DFT results

MgPb6S7 [C2/m] was studied in optB86b-vdW, where its directionally averaged hole effective mass (harmonic mean) equals 0.287 m_e.
Pb6Se5Te [P-3m1] was studied in DFT-PBEsol, where its K0 equals 52 GPa.
Within DFT (r2SCAN), the (100) surface of Cs2TlCl5 [I4mm] (7.7 Å film) is found to have a calculated direct band gap of 2.945 eV.
Within DFT-PBEsol, a bromine dopant on a selenium site (Br_Se) (next to 1 La, 3 Na and 2 Y) in YLaNa2Se4 [P2/m] (1-in-16 replacement) (remark: doubtful) is found to have a total magnetization of the cell of 0.224 Bohr magnetons and a maximum local spin moment of 0.020 Bohr magnetons.
CaIrCoSi2 [I-4m2] was studied in DFT (r2SCAN), where its volume per atom equals 16 Å3/atom.
A manganese dopant on a silicon site (Mn_Si) (10-fold site) in pentatantalum trisilicide [Fmmm] (1-in-12 replacement) was studied in DFT (r2SCAN), where its substitution energy equals 1.9 eV.
Within DFT (r2SCAN), an iridium dopant on an iron site (Ir_Fe) (site 1 of 2) in hexagonal FeBaO3 (1-in-6 replacement) is found to have a cell parameter a of 5.679 angstrom, a c lattice constant of 13.90 angstrom and a relative change in volume per atom of 3.717 %.
Within hybrid DFT (HSE06), a neutral Sn vacancy (next to 2 Si and 2 Sn) in Sn4GeSi3 [P1] (32-atom cell) is found to have a DOS within ~0.4 eV of EF of 0.141 states/eV per atom.
RuIr2NiAl4 [P4mm] was studied in DFT (r2SCAN), where its cell parameter a equals 2.982 angstrom and its c lattice constant equals 11.66 angstrom.
Mg2CdY3PtCu2 [Amm2] was studied in PET-OMat-S (machine-learned potential), where its E_f equals -0.5 eV per atom.
Within DFT (r2SCAN), a neutral vacant tellurium site (Va_Te) (next to 2 Hg and 2 Mg) in Hg3MgSe2Te2 [Pmm2] (calculated in a cell of 32 atoms) is found to have a calculated widest band gap in the vicinity of the Fermi level of 0.644 eV and a calculated energy gap between occupied and unoccupied states of 0.644 eV.
The (101) surface plane of Co2Sr3O4Cl2 [I4/mmm] (slab thickness = 7.6 Å) was studied in hybrid DFT (HSE06) (remark: doubtful: the run may have ended in a false, metastable or unconverged electronic or spin state), where its maximum local spin moment equals 2.554 Bohr magnetons.
Within DFT (LDA), Bi2Sb2S2Te3Se [Cm] (remark: doubtful: it includes the strain energy of another functional's geometry) is found to have an E_mix (ref. BiSbSTe2 and BiSbSSe2, both Cm) of 12.46 meV atom⁻¹.
Ba2LaTaO6 [R-3] was studied in hybrid DFT (HSE06), where its calculated widest band gap in the vicinity of the Fermi level equals 5.184 eV and its calculated energy gap between occupied and unoccupied states equals 5.184 eV.
Within DFT-PBEsol, an arsenic dopant on a tellurium site (As_Te) in InAgSeTe [R3m] (1-in-7 replacement) is found to have a DOS within ~0.4 eV of EF of 0.279 states/eV per atom.
Ag2Cs3I [C2/c] was studied in WC, where its directionally averaged hole effective mass (harmonic mean) equals 0.900 m_e.